nickel monoaluminide (space group Pm3̄m), freestanding 1.07-nm-thick (111)-oriented thin film, 13 atomic layers, both faces Al-terminated, with 7.1 Cl atoms/nm² adsorbed in an ordered layer on the top face, 300 K, current along [10-1] / RPBE on rescaled r2SCAN geometries (remark: not checked against measurements) / ballistic conductance per width 9.39 G₀/nm / ballistic conductance per cross-sectional area 0.665 ×10¹⁵ S/m² / ratio to the bulk's ballistic conductance per area 0.667 / ratio to the bulk's conductivity (at the same constant relaxation time) 0.547 / ratio to the clean film's ballistic conductance (along the same crystal direction) 0.950
CoSi2 (space group Fm-3m), free-standing 1.84 nm thick (111) film, 18 atomic layers, both faces Si-terminated and cut 0.77 Å above the next Co layer, with 8.2 F atoms/nm² adsorbed in an ordered layer on the top face, 300 K, current along [10-1] / r2SCAN (remark: not checked against measurements; partly reconstructed from the ideal cut) / ballistic conductance per width 17.3 G₀/nm / ballistic conductance per cross-sectional area 0.727 ×10¹⁵ S/m² / ratio to the bulk's ballistic conductance per area 0.910 / ratio to the bulk's conductivity (at the same constant relaxation time) 0.775 / ratio to the clean film's ballistic conductance (along the same crystal direction) 0.889
titanium disilicide (space group Fddd), freestanding 1.24-nm-thick (111)-oriented thin film, with a the shortest axis and c the longest, 20 atomic layers, both faces Si-terminated and cut 0.28 Å above the next Si layer, 300 K, current along [10-1] / PBEsol on rescaled r2SCAN geometries (remark: not checked against measurements; partly reconstructed from the ideal cut) / ballistic conductance per width (Fermi level shifted by -0.2 eV) 6.96 G₀/nm / ballistic conductance per width (Fermi level shifted by -0.1 eV) 6.46 G₀/nm / ballistic conductance per width (Fermi level shifted by +0.1 eV) 6.06 G₀/nm / ballistic conductance per width (Fermi level shifted by +0.2 eV) 5.44 G₀/nm
elemental rhodium (space group Fm3̄m), freestanding 1.1-nm-thick (111)-oriented thin film, 5 atomic layers, 300 K, current along [10-1] / PBEsol + non-self-consistent spin-orbit coupling on rescaled r2SCAN geometries (remark: not checked against measurements; functionals differ widely on its moments) / ballistic conductance per width 26.3 G₀/nm / ballistic conductance per cross-sectional area 1.86 ×10¹⁵ S/m² / ratio to the bulk's ballistic conductance per area 0.817 / ratio to the bulk's conductivity (at the same constant relaxation time) 0.650
molybdenum (space group Im3̄m), freestanding 1.1-nm-thick (100)-oriented thin film, 7 atomic layers, with 10.1 F atoms/nm² adsorbed in an ordered layer on the top face, 300 K, current along [001] / PBEsol on rescaled r2SCAN geometries (remark: not checked against measurements) / ballistic conductance per width 13.5 G₀/nm / ballistic conductance per cross-sectional area 0.959 ×10¹⁵ S/m² / ratio to the bulk's ballistic conductance per area 0.730 / ratio to the bulk's conductivity (at the same constant relaxation time) 0.441
rhodium aluminide (space group Pm3̄m), freestanding 2.95-nm-thick (110)-oriented thin film, 14 atomic layers, 300 K, current along [001] / r2SCAN (remark: not checked against measurements) / ballistic conductance per width (Fermi level shifted by -0.2 eV) 17.0 G₀/nm / ballistic conductance per width (Fermi level shifted by -0.1 eV) 18.0 G₀/nm / ballistic conductance per width (Fermi level shifted by +0.1 eV) 19.5 G₀/nm / ballistic conductance per width (Fermi level shifted by +0.2 eV) 21.4 G₀/nm
elemental ruthenium (space group P6₃/mmc), freestanding 0.27-nm-thick (112̄0)-oriented thin film, 2 atomic layers, 300 K, current along [1-100] / PBEsol + non-self-consistent spin-orbit coupling on rescaled r2SCAN geometries (remark: not checked against measurements; functionals differ widely on its moments) / ballistic conductance per width 4.71 G₀/nm / ballistic conductance per cross-sectional area 1.35 ×10¹⁵ S/m² / ratio to the bulk's ballistic conductance per area 0.961 / ratio to the bulk's conductivity (at the same constant relaxation time) 0.326
aluminium (space group Fm3̄m), freestanding 1.2-nm-thick (100)-oriented thin film, 6 atomic layers, 300 K, current along [011] / RPBE on rescaled r2SCAN geometries (remark: not checked against measurements) / ballistic conductance per width (Fermi level shifted by -0.2 eV) 20.3 G₀/nm / ballistic conductance per width (Fermi level shifted by -0.1 eV) 20.9 G₀/nm / ballistic conductance per width (Fermi level shifted by +0.1 eV) 22.5 G₀/nm / ballistic conductance per width (Fermi level shifted by +0.2 eV) 22.9 G₀/nm
iridium (space group Fm3̄m), freestanding 0.68-nm-thick (110)-oriented thin film, 5 atomic layers, with 9.5 N atoms/nm² adsorbed in an ordered layer on the top face, 300 K, current along [001] / RPBE on rescaled r2SCAN geometries (remark: not checked against measurements) / ballistic conductance per width (Fermi level shifted by -0.2 eV) 7.23 G₀/nm / ballistic conductance per width (Fermi level shifted by -0.1 eV) 8.99 G₀/nm / ballistic conductance per width (Fermi level shifted by +0.1 eV) 8.12 G₀/nm / ballistic conductance per width (Fermi level shifted by +0.2 eV) 7.63 G₀/nm
scandium trialuminide (space group Pm3̄m), freestanding 1.42-nm-thick (111)-oriented thin film, 6 atomic layers, 300 K, current along [10-1] / r2SCAN (remark: not checked against measurements) / ballistic conductance per width 6.59 G₀/nm / ballistic conductance per cross-sectional area 0.361 ×10¹⁵ S/m² / ratio to the bulk's ballistic conductance per area 0.631 / ratio to the bulk's conductivity (at the same constant relaxation time) 0.370
molybdenum monophosphide (space group P6̄m2), freestanding 0.8-nm-thick (0001)-oriented thin film, 5 atomic layers, both faces Mo-terminated, 300 K, current along [11-20] / PBEsol on rescaled r2SCAN geometries (remark: not checked against measurements; functionals differ widely on its moments) / ballistic conductance per width (Fermi level shifted by -0.2 eV) 9.51 G₀/nm / ballistic conductance per width (Fermi level shifted by -0.1 eV) 9.59 G₀/nm / ballistic conductance per width (Fermi level shifted by +0.1 eV) 8.96 G₀/nm / ballistic conductance per width (Fermi level shifted by +0.2 eV) 6.84 G₀/nm
copper (space group Fm3̄m), freestanding 0.89-nm-thick (100)-oriented thin film, 5 atomic layers, 300 K, current along [011] / PBEsol on rescaled r2SCAN geometries (remark: not checked against measurements) / ballistic conductance per width 13.3 G₀/nm / ballistic conductance per cross-sectional area 1.16 ×10¹⁵ S/m² / ratio to the bulk's ballistic conductance per area 0.978 / ratio to the bulk's conductivity (at the same constant relaxation time) 0.891
ruthenium monoaluminide (space group Pm3̄m), freestanding 1.81-nm-thick (111)-oriented thin film, 21 atomic layers, both faces Al-terminated, 300 K, current along [1-21] / PBEsol + non-self-consistent spin-orbit coupling on rescaled r2SCAN geometries (remark: not checked against measurements) / ballistic conductance per width 17.9 G₀/nm / ballistic conductance per cross-sectional area 0.769 ×10¹⁵ S/m² / ratio to the bulk's ballistic conductance per area 0.574 / ratio to the bulk's conductivity (at the same constant relaxation time) 0.315
tantalum(III) nitride (space group P6̄m2), freestanding 1.3-nm-thick (0001)-oriented thin film, 9 atomic layers, both faces Ta-terminated, 300 K, current along [1-100] / RPBE on rescaled r2SCAN geometries (remark: not checked against measurements; functionals differ widely on its moments) / ballistic conductance per width (Fermi level shifted by -0.2 eV) 11.0 G₀/nm / ballistic conductance per width (Fermi level shifted by -0.1 eV) 10.1 G₀/nm / ballistic conductance per width (Fermi level shifted by +0.1 eV) 7.06 G₀/nm / ballistic conductance per width (Fermi level shifted by +0.2 eV) 5.58 G₀/nm
elemental tantalum (space group Im3̄m), freestanding 0.7-nm-thick (110)-oriented thin film, 3 atomic layers, with 6.5 N atoms/nm² adsorbed in an ordered layer on the top face, 300 K, current along [001] / PBEsol on rescaled r2SCAN geometries (remark: not checked against measurements) / ballistic conductance per width 9.56 G₀/nm / ballistic conductance per cross-sectional area 1.06 ×10¹⁵ S/m² / ratio to the bulk's ballistic conductance per area 0.575 / ratio to the bulk's conductivity (at the same constant relaxation time) 0.429 / ratio to the clean film's ballistic conductance (along the same crystal direction) 0.558
Al1 Ir1 (space group Pm3̄m), freestanding 0.45-nm-thick (100)-oriented thin film, 3 atomic layers, both faces Al-terminated, 300 K, current along [011] / PBEsol on rescaled r2SCAN geometries (remark: not checked against measurements) / ballistic conductance per width (Fermi level shifted by -0.2 eV) 4.12 G₀/nm / ballistic conductance per width (Fermi level shifted by -0.1 eV) 4.53 G₀/nm / ballistic conductance per width (Fermi level shifted by +0.1 eV) 5.86 G₀/nm / ballistic conductance per width (Fermi level shifted by +0.2 eV) 6.14 G₀/nm
NiSi2 (space group Fm-3m), free-standing 2.87 nm thick (100) film, 21 atomic layers, both faces Si-terminated, 300 K, current along [011] / PBEsol on rescaled r2SCAN geometries (remark: not checked against measurements) / ballistic conductance per width 23.2 G₀/nm / ballistic conductance per cross-sectional area 0.624 ×10¹⁵ S/m² / ratio to the bulk's ballistic conductance per area 1.07 / ratio to the bulk's conductivity (at the same constant relaxation time) 0.988